First-principles data

| crystal | symmetry | theory | modulus of the Ni atomic spin moment with SO coupling [Bohr magnetons] | modulus of the Co atomic spin moment with SO coupling [Bohr magnetons] | modulus of the Mn atomic spin moment with SO coupling [Bohr magnetons] | total spin moment (SOC included) [μB per formula unit] |
|---|---|---|---|---|---|---|
| Co2 Mn1 Ni1 Te6 | R3, rhombohedral | DFT (r2SCAN) | 0.37 | 1.02 | 3.79 | 5.37 |